{"compound": "Mn2PaTe6Tl3", "space_group": "C2/m, no. 12", "method": "r2SCAN+rVV10", "number of electrons in occupied 6s states per Tl atom": 1.9, "band center ε_6s − E_VBM of occupied Tl states [eV]": -5.02, "number of electrons in occupied 6p states per Tl atom": 1.1, "number of electrons in occupied 3d states per Mn atom": 5.4, "band center ε_3d − E_VBM of occupied Mn states [eV]": -3.31, "number of electrons in occupied 6d states per Pa atom": 2.8}
{"compound": "CuGa2Ru", "space_group": "P4/mmm, no. 123", "method": "r²SCAN", "number of electrons in occupied 4d states per Ru atom": 7.5, "DOS-weighted average of E − E_F over occupied Ru 4d states [eV]": -2.51, "number of electrons in occupied 3d states per Cu atom": 9.7, "DOS-weighted average of E − E_F over occupied Cu 3d states [eV]": -3.64, "number of electrons in occupied 4s states per Ga atom": 1.0, "DOS-weighted average of E − E_F over occupied Ga 4s states [eV]": -7.56}